Simulation summary

When a Ga dangling bond back-bonded to three N atoms near the interface of SiO2 on the polar faces of Al0.25Ga0.75N (0.6 Å into the Al0.25Ga0.75N from interface 1, the metal face, (0001), of Al0.25Ga0.75N against SiO2, total charge 0, reaction: among the atoms of Ga-H + H2O, a step that breaks Ga-H and O-H and forms Ga-O and H-H) is calculated with DFT-HSE06 (remark: one path at one site in one model; a more direct path may be much lower; not checked against measurements), the Ea (forward) is 1.15 eV and the Ea,rev is 0.06 eV.

When a Si DB backed by three Si atoms near the Si(001)/HfO2 interface (0.6 Å into the Si from interface 1, the upper (001) face of Si against HfO2, total charge 0, reaction: Si-H + NH3 → Si-NH2 + H2) is calculated with r2SCAN+rVV10 (remark: one path at one site in one model; the bonds that change differ from those named; not checked against measurements), the Ea (forward) is 0.34 eV, the Ea,rev is 0.52 eV and the energy of the final state relative to the initial state is -0.18 eV.

We ran DFT-HSE06 on an As dangling-bond defect (two As–Ga back bonds, one As–Al) in the interfacial region of Al2O3 on As-terminated GaAs(001) (1.0 Å into the GaAs from interface 2, the lower As-terminated (001) face of GaAs against Al2O3, total charge 0, reaction: As-H + H′2 → As-H′ + HH′) (remark: one path at one site in one model; more than one step, with one saddle converged; not checked against measurements) and found that its Ea (forward) is 1.51 eV and its Ea,rev is 1.70 eV.

We ran HISS on V_O near the SiO2/Si0.5Ge0.5(001) interface, Si0.5Ge0.5 strained to Si (2.0 Å into the amorphous SiO2 from interface 1, total charge 0, reaction: Si-Si + H2 → Si-H + H-Si) (remark: one path at one site in one model; may include a change elsewhere in the stack; not checked against measurements) and found that its Ea (forward) is 1.92 eV, its Ea,rev is 2.77 eV and its energy of the final state relative to the initial state is -0.85 eV.

When a Si dangling bond (backed by three N) near the interface of Si3N4 on the polar faces of Al0.25Ga0.75N (1.0 Å into the amorphous Si3N4 from interface 2, the N face, (000-1), of Al0.25Ga0.75N against Si3N4, total charge 0, reaction: Si-H + NH3 → Si-NH2 + H2) is calculated with RPBE (remark: one path at one site in one model; not checked against measurements), the Ea (forward) is 1.81 eV, the Ea,rev is 1.18 eV and the energy of the final state relative to the initial state is 0.63 eV.

We ran HISS on Si dangling bond with two Si and one O back bonds near the Si(001)/Al2O3 interface (0.6 Å into the Si from interface 2, the lower (001) face of Si against Al2O3, total charge 0, reaction: Si-H + HF → Si-F + H2) (remark: one path at one site in one model; not checked against measurements) and found that its Ea (forward) is 0.54 eV, its Ea,rev is 1.62 eV and its energy of the final state relative to the initial state is -1.08 eV.

We ran DFT-HSE06 on vacant O site near the boundary between non-crystalline Al2O3 and non-crystalline SiO2 (6.1 Å into the amorphous SiO2 from interface 1, total charge 0, reaction: among the atoms of Si-Si + a free H atom, a step that forms Si-H) (remark: one path at one site in one model; a more direct path may be much lower; not checked against measurements) and found that its Ea (forward) is 0.06 eV and its Ea,rev is 3.45 eV.

When a Si dangling bond (backed by two Si and one Ge, a model of the Pb1 centre) near the interface of SiO2 on Si0.75Ge0.25(001) strained to Si (1.0 Å into the Si0.75Ge0.25 from interface 1, total charge 0, reaction: Si-F + H2O → Si-OH + HF) is calculated with HISS (remark: one path at one site in one model; a higher saddle may be missing; not checked against measurements), the Ea (forward) is 1.43 eV and the Ea,rev is 1.02 eV.

When a Si dangling bond (backed by three C) near the interface of Al2O3 on 4H-SiC(0001) (0.9 Å into the 4H-SiC from interface 1, the Si face, (0001), of 4H-SiC against Al2O3, total charge 0, reaction: Si-H + H′2 → Si-H′ + HH′) is calculated with DFT-HSE06 (remark: one path at one site in one model; this method missed its lab check), the Ea (forward) is 1.87 eV, the Ea,rev is 1.87 eV and the energy of the final state relative to the initial state is 0.00 eV.

We ran DFT-HSE06 on a Si dangling bond (backed by three Si, a centre of the Pb family) near the interface of Si(110)/SiO2/HfO2 system (0.8 Å into the Si from interface 4, the lower (110) face of Si against SiO2, total charge 0, reaction: Si• + H2 → Si-H + H) (remark: one path at one site in one model; the released atom ends up bonded, not free; this method missed its lab check) and found that its Ea (forward) is 0.61 eV, its Ea,rev is 0.65 eV and its energy of the final state relative to the initial state is -0.04 eV.

When a regular Hf-O bond near the interface of orthorhombic Hf0.5Zr0.5O2(100) on amorphous Al2O3 (0.0 Å into the amorphous Al2O3 from interface 1, total charge 0, reaction: among the atoms of Hf-O + H2, a step that breaks Hf-O and H-H and forms Zr-H, Al-H and O-H) is calculated with DFT-HSE06 (remark: one path at one site in one model; a more direct path may be much lower; more than one step, with one saddle converged; not checked against measurements), the Ea (forward) is 1.91 eV and the Ea,rev is 1.37 eV.

When a Si dangling bond (backed by three Si, a centre of the Pb family) near the interface of Si(001)/SiO2 interface (0.9 Å into the Si from interface 1, total charge 0, reaction: Si-H + H2O → Si-OH + H2) is calculated with HISS (remark: one path at one site in one model; the reactants have a lower arrangement; not checked against measurements), the Ea (forward) is 1.52 eV and the energy of the final state relative to the initial state is -0.61 eV.

We ran RPBE on a C dangling bond (three Si back bonds) near the interface of SiO2 with the polar faces of 4H-SiC (0.8 Å into the 4H-SiC from interface 2, the C face, (000-1), of 4H-SiC against SiO2, total charge 0, reaction: C-H + HCl → C-Cl + H2) (remark: one path at one site in one model; an end point may not be fully relaxed; the reactants have a lower arrangement; not checked against measurements) and found that its Ea (forward) is 5.72 eV.

When V_O defect in the interface region of Al2SiO5 on GaN(0001) (3.0 Å into the amorphous Al2SiO5 from interface 1, the Ga face, (0001), of GaN against Al2SiO5, total charge +1, reaction: H in the O vacancy → the vacancy + H on a nearby anion) is calculated with HISS (remark: one path at one site in one model; not checked against measurements), the Ea (forward) is 2.23 eV.

When an O vacancy near the interface of SiO2 deposited on the polar faces of GaN (3.0 Å into the amorphous SiO2 from interface 1, the Ga face, (0001), of GaN against SiO2, total charge +1, reaction: Si-H-Si → Si-Si + H on a nearby anion) is calculated with HISS (remark: one path at one site in one model; not checked against measurements), the Ea (forward) is 2.51 eV.

We ran RPBE on a regular Al-O bond near the interface of Al2O3 on In0.5Ga0.5As(110) (1.8 Å into the amorphous Al2O3 from interface 1, the upper (110) face of In0.5Ga0.5As against Al2O3, total charge 0, reaction: Al-O + H2 → Al-H + H-O) (remark: one path at one site in one model; may include a change elsewhere in the stack; no saddle lies above both ends; not checked against measurements) and found that its Ea (forward) is 0.95 eV and its Ea,rev is 0.00 eV.

When the oxygen vacancy near the interface of a HfO2/SiO2 bilayer on (001)-oriented Si0.75Ge0.25 strained to the lattice parameter of Si (0.3 Å into the Si0.75Ge0.25 from interface 1, the upper (001) face of Si0.75Ge0.25 against SiO2, total charge 0, reaction: Si-Si + H2 → Si-H + H-Si) is calculated with DFT-HSE06 (remark: one path at one site in one model; not checked against measurements), the Ea (forward) is 2.41 eV, the Ea,rev is 1.66 eV and the energy of the final state relative to the initial state is 0.75 eV.

When vacant O site near the boundary between non-crystalline La2O3 and non-crystalline SiO2 (5.9 Å into the amorphous SiO2 from interface 1, total charge 0, reaction: Si-Si + HF → Si-F + H-Si) is calculated with DFT-r2SCAN (remark: one path at one site in one model; an end point may not be fully relaxed; not checked against measurements), the Ea (forward) is 0.95 eV, the Ea,rev is 2.80 eV and the energy of the final state relative to the initial state is -1.85 eV.

We ran HISS on a V_O defect in the vicinity of the interface between Al2O3 and the In-terminated (001) surface of InP (1.1 Å into the amorphous Al2O3 from interface 1, the upper cation-terminated (001) face of InP against Al2O3, total charge +1, reaction: H in the O vacancy → the vacancy + H on a nearby anion) (remark: one path at one site in one model; not checked against measurements) and found that its Ea (forward) is 0.92 eV.

We ran r2SCAN+rVV10 on a vacant O site near the amorphous HfO2/monolayer WS2 interface (1.6 Å into the amorphous HfO2 from interface 2, total charge +1, reaction: H in the O vacancy → the vacancy + H on a nearby anion) (remark: one path at one site in one model; may include a change elsewhere in the stack; not checked against measurements) and found that its Ea (forward) is 2.63 eV.

When vacant O site near the boundary between non-crystalline HfO2 and non-crystalline SiO2 (0.3 Å into the amorphous SiO2 from interface 2, total charge +1, reaction: H in the O vacancy → the vacancy + H on a nearby anion) is calculated with HISS (remark: one path at one site in one model; not checked against measurements), the Ea (forward) is 2.57 eV, the Ea,rev is 0.10 eV and the energy of the final state relative to the initial state is 2.47 eV.